First-principles data

Formula	Symmetry	System	Theory	Result
HfTiV2O8	Imm2, no. 44	neutral Va(O) (site 2 of 4), 36-atom cell	r²SCAN	avg. 1NN radial relaxation around the defect (+ outward, − inward) 0.262 Å; displacement d_max of the most displaced host atom 0.376 Å
V3Pd2	I4/mmm, no. 139	-	AM05	N(E) within ~0.4 eV of E_F 0.916 states/eV per atom